First-principles data

formula, symmetry, case, functional, remark, result
Cs2ThBr5I, I4mm, "+1.6% [100] uniaxial strain, lateral dimensions fixed", PBE0, -, calculated min. direct gap 5.601 eV; ΔE vs. the undeformed cell 0.402 meV atom⁻¹; applied uniaxial stress (σ > 0 for tension) 0.177 GPa
Li3YSc2S3Te3, P31m, +1.6% biaxial strain in the (10-10) plane, DFT-HSE06, -, calculated band gap 1.92 eV
MgCuZn2, P6_3/mmc, -, DFT-PBEsol, without LO-TO splitting, highest-frequency Γ mode without LO–TO splitting 285 1/cm
Y2RuNiZn, Imm2, under biaxial strain of -2% in the (001) plane, DFT-r2SCAN, -, maximum first-shell bond length around zinc 2.599 Å; (001) out-of-plane strain 1.936 %